Simulation summary

| Compound | Symmetry | System | Theory | Remark | Result |
|---|---|---|---|---|---|
| Sc2Ni2Zn | Immm, #71 | - | r2SCAN+rVV10 | - | V/N 15 Å³/atom |
| VTaO4 | I-4m2, #119 | nickel on the vanadium site, 1-in-5 replacement | r2SCAN+rVV10 | - | ΔE_sub 3.2 eV |
| (11-20) CaHSBr surface | P63mc, #186 | 4.3 Å slab | r2SCAN+SOC | doubtful: it includes the strain energy of another functional's geometry | surface energy γ 0.3 J/m^2 |
| YPdTl | P31m, #157 | neutral yttrium-on-palladium antisite (next to 3 Tl and 6 Y), 27-site supercell, all Δμ = 0 relative to the elemental phases | PET-OMat-S (machine-learned potential) | - | defect formation enthalpy ΔH_f 3.0 eV |